First-principles data

We ran rev-vdW-DF2 on Sb substituting for one Ru atom at a depth of 4.2 Å in Al/Ru-terminated RuAl(110) and found that its height of Sb above the clean surface's top atoms is -4.11 Å, its displacement of Sb from the lattice site is 0.12 Å, its distance from Sb to the nearest Al is 2.76 Å, its distance from Sb to the nearest Ru is 2.81 Å, its Bader charge of Sb is -0.60 e and its largest displacement of a host atom is 0.31 Å. When a magnesium dopant on a hafnium site complexed with a scandium dopant on a hafnium site in ferroelectric orthorhombic hafnium(IV) oxide (charge 0, spin 1/2, about C1 symmetry, nucleus: Hf with 7 O at 2.05 to 2.21 Å, 2.16 Å from the atom with the most spin) is calculated with HSE06 (remark: a lower, rearranged state exists; the electron may be partly the host's own), the net spin on the atom (in its Voronoi cell) is -0.015 electrons, the net s spin on the atom (in its PAW sphere) is -0.001 electrons, the net p spin on the atom (in its PAW sphere) is -0.001 electrons and the net d spin on the atom (in its PAW sphere) is -0.015 electrons. We ran r²SCAN+rVV10 on the •Ge≡Ge3 defect near the GeO2/Ge(001) interface (1.5 Å into the Ge from interface 2, total charge 0, reaction: Ge• + NH3 → Ge-NH2 + H) (remark: one path at one site in one model; the bonds that change differ from those named; the released atom ends up bonded, not free; an end point may not be fully relaxed; may include a change elsewhere in the stack; not checked against measurements) and found that its energy of the transition state relative to the neutral dangling bond alone and NH3 in the gas is 1.01 eV and its energy of the final state relative to the neutral dangling bond alone and NH3 in the gas is -0.03 eV. We ran PBEsol on r²SCAN geometries on the recoil ejection of SiF2 from the surface of bare α-quartz SiO2(0001) surface, its dangling bonds closed by Si–O–Si bridges, with HF added (4.9 per nm²) (kick along the outward normal to the group SiF2 as a whole, which has 2 Si-O bonds to the surface and whose Si lies 1.34 Å below the highest atom, 1.44 nm² cell at 0 K) (remark: not checked against measurements) and found that its frozen-atom removal energy (to take neutral SiF2 far away with every atom frozen) is 10.41 eV. When an ordered monolayer of the phosphonic acid C10H6F17O3P (R-PO(OH)2 → RPO3H* + ½ H2, R = 1H,1H,2H,2H-perfluorodecyl) on bare Re(0001) surface (2.54 molecules per nm², 1 per cell) is calculated with rev-vdW-DF2 (remark: not checked against measurements), the reaction energy per molecule (from the uncoated surface and the gas, negative if favourable) is -2.65 eV, the reaction energy per area (from the uncoated surface and the gas, negative if favourable) is -6.7 eV/nm² and the work function of the uncoated surface is 5.28 eV. We ran LAK on alpha-WB (I41/amd) (remark: not checked against measurements) and found that its ballistic conductance per area (across the (001) plane) is 0.561 ×10¹⁵ S/m², its ballistic conductance per area (across the (100) plane) is 0.789 ×10¹⁵ S/m², its ballistic conductance per area (across the (110) plane) is 0.761 ×10¹⁵ S/m², its ballistic conductance per area (across the (101) plane) is 0.784 ×10¹⁵ S/m², its ballistic conductance per area (across the (111) plane) is 0.760 ×10¹⁵ S/m² and its ballistic conductance per area (mean over all planes) is 0.719 ×10¹⁵ S/m². When a single Nb adatom on Ag(100) is calculated with PBEsol (remark: the same calculation in r2SCAN+rVV10 missed its lab check on barriers), the hopping diffusion barrier in the easiest direction is 0.728 eV and the barrier for exchange with a surface atom is 0.508 eV. When a beryllium dopant on a boron site complexed with a beryllium dopant on a boron site in h-boron nitride (P63/mmc, #194) (at the measured lattice, charge 0, spin 1, about C1 symmetry, nucleus: N with 1 B at 1.42 Å and 2 Be at 1.59 to 1.60 Å, with the most spin) is calculated with HSE06, the isotropic ¹⁴N hyperfine coupling a is 10.1 MHz, the axial ¹⁴N hyperfine coupling b (A∥ = a + 2b) is 17.6 MHz, the quadrupole coupling eQVzz/h of ¹⁴N is 5.67 MHz, the field-gradient asymmetry η is 0.28, the net spin on the atom (in its Voronoi cell) is 0.717 electrons and the net s spin on the atom (in its PAW sphere) is 0.017 electrons. We ran PBEsol ΔSCF on HSE06 geometries on an O atom (bonded to 1 H at 0.96 Å, 1 Si at 1.67 Å and 1 Hf at 2.30 Å; bonded to the added H; 0.9 Å into the amorphous SiO2 from the interface) at interstitial H (charge +1; 1.4 Å into the amorphous SiO2 from the interface) in a stack of amorphous SiO2 with an orthorhombic HfO2(100) overlayer (remark: atoms' shifts narrowly missed their lab check; one small model of the interface) and found that its core-level O 1s binding-energy shift (relative to the same atom without the defect) is 3.26 eV, its initial-state part of the O 1s shift (relative to the same atom without the defect) is 2.52 eV and its final-state (screening) part of the O 1s shift (relative to the same atom without the defect) is 0.74 eV. We ran HSE06 ΔSCF on r²SCAN geometries on an O atom (neighbours Zn at 1.88 Å (which has 4 O), Ga at 1.92 Å (5 O), Zn at 1.95 Å (4 O); 2.62 Å from the defect) at interstitial H (charge -1; as H on metal; nearest metals Ga at 1.5 Å, Zn at 2.8 Å, Zn at 2.9 Å, Ga at 3.1 Å and Ga at 3.2 Å) in amorphous Ga-Zn-O with Ga:Zn = 1:1 (remark: not checked against measurements; a learned potential made the glass; usually not the lowest form at this charge; without the cell's charged background, about 0.2 eV higher per unit of positive charge) and found that its core-level O 1s binding-energy shift (relative to its element's mean in the defect-free film) is -0.91 eV. When an O atom (bonded to 3 In and 1 Ga; 3.62 Å from the defect) at an O vacancy (charge 0; the missing O was bonded to 2 In and 2 Ga; nearest metals Ga at 1.3 Å, In at 1.9 Å, In at 2.2 Å, Ga at 2.6 Å and Ga at 3.6 Å) in amorphous In-Ga-O with In:Ga = 1:1 is calculated with r2SCAN (remark: not checked against measurements; a learned potential made the glass; with the core hole its sign may differ), the initial-state O 1s binding-energy shift (relative to its element's mean in the defect-free film) is 0.20 eV and the initial-state O 1s binding-energy shift (relative to the same atom without the defect) is -0.21 eV. We ran r2SCAN on an O atom (bonded to 3 Ga; 3.45 Å from the defect) at interstitial H (charge -1; as H on metal; nearest metals Ga at 1.7 Å, Zn at 1.9 Å, Zn at 2.6 Å, Ga at 3.1 Å and Ga at 3.3 Å) in a-In–Ga–Zn–O with cation ratio In:Ga:Zn = 1:4:1 (remark: such values missed their lab check; a learned potential made the glass; usually not the lowest form at this charge) and found that its quadrupole coupling C_Q of ¹⁷O is 5.13 MHz and its field-gradient asymmetry η is 0.50. When gallium sesquioxide (Ga2O3) (R-3c, #167) (corundum-type structure, in shear on (0001) along [1-100], other stresses relaxed) is calculated with r2SCAN, the stiffness of the softest long-wavelength acoustic wave (at 15.8% shear strain) is 20.7 GPa. When 4H-SiC(000-1) with one H on each top C atom, after adsorbing 12.2 O per nm² (0.98 nm² cell) is calculated with HSE06//r²SCAN+rVV10 (remark: a rebuilt layer, which a real surface needn't reach; on the hexagonally stacked one of this polytype's two terraces; r2SCAN+rVV10 missed its lab check on level shifts), the shift of the vacuum level from the unmodified surface (against the potential deep in the slab) is 0.23 eV. When a germanium dopant on an aluminum site complexed with a germanium dopant on an aluminum site in w-aluminium nitride (charge 0, atom: Ge with 4 N at 1.81 to 1.89 Å, part of the defect) is calculated with PBEsol ΔSCF on r²SCAN geometries (remark: such values missed their lab check), the core-level Ge 2p binding-energy shift (relative to Ge on Al's site at charge +1) is -0.75 eV. We ran r²SCAN on PBEsol geometries on randomly placed Zn atoms on Co sites in CoSi2 (Fm-3m) (5.8 per 100 lattice sites, or 17% of the Co sites) and found that its rough share of the projected density of states at the Fermi level (on Co) is 67 %, its rough share of the projected density of states at the Fermi level (on Si) is 28 % and its rough share of the projected density of states at the Fermi level (on Zn) is 5 %.